First-principles data

| Formula | Space group | Functional | V/N [Å^3/atom] |
|---|---|---|---|
| monoclinic Hf<sub>2</sub>O<sub>7</sub>W | #14 | r2SCAN+rVV10 | 12.2 |
| monoclinic Mn<sub>3</sub>O<sub>8</sub>Si | #15 | r2SCAN+U | 8.8 |